Simulation summary

## Sr3Cu2Zn2As4 in P-3m1, Hg-on-Cu substitution (Hg(Cu)), 1 in 6
r2SCAN meta-GGA results
density of states within about 0.4 eV of the Fermi level: 0.147 states/eV per atom